{"compound": "Li2Pd3Cu", "space_group": "P-3m1", "method": "r2SCAN", "total magnetic moment per atom [μB/atom]": 0.00}
{"compound": "KHoTi2O6", "space_group": "C2/m", "method": "r2SCAN", "remark": "4f moments left out", "total magnetic moment per atom [μB/atom]": 0.00}
{"compound": "Cs3Au3Sb2", "space_group": "R-3m", "method": "r2SCAN+rVV10", "total magnetic moment per atom [μB/atom]": 0.00}
{"compound": "orthorhombic lithium carbide (Li2C2)", "space_group": "Immm", "method": "r2SCAN", "total magnetic moment per atom [μB/atom]": 0.00}
{"compound": "K2Mo3S3", "space_group": "P-6m2", "method": "r2SCAN+rVV10", "total magnetic moment per atom [μB/atom]": 0.00}
{"compound": "hexagonal AlPtZr", "space_group": "P-62m", "method": "r2SCAN", "total magnetic moment per atom [μB/atom]": 0.00}
{"compound": "orthorhombic PbTlSCl", "space_group": "Cmc2_1", "method": "r2SCAN", "total magnetic moment per atom [μB/atom]": 0.00}
{"compound": "hexagonal Ru3Zr3GeAs2", "space_group": "P-62m", "method": "r2SCAN", "total magnetic moment per atom [μB/atom]": 0.00}